{"compound": "diffusion of Cl in the plane of the coincidence interface of Rh(111) with Si-terminated 3C-SiC(111)", "system": "domain-matched at 4:3 surface unit cells, 30° twist, SiC carrying strains of 0.7% and 0.7%", "method": "r²SCAN", "remark": "this method missed its lab check; an idealized interface; may depend on the cell's width", "activation energy for migration of the Cl interstitial or interstitialcy along [-101] [eV]": 1.35, "activation energy for migration of the Cl interstitial or interstitialcy along [1-21] [eV]": 1.35}
{"compound": "Cl diffusion along the Σ9 (114)[1-10] symmetric tilt grain boundary in fcc Cu", "method": "GGA-PBEsol", "remark": "the same calculation in r2SCAN missed its lab check; may depend on the cell's width", "activation energy for migration of the Cl interstitial or interstitialcy along [22-1] [eV]": 1.64}